First-principles data

| Crystal | Space group | Functional | Electronic density of states near the Fermi level (within about 0.2 eV) [states/eV per atom] |
|---|---|---|---|
| ZrRuSi | P-62m, no. 189 | MVS | 0.421 |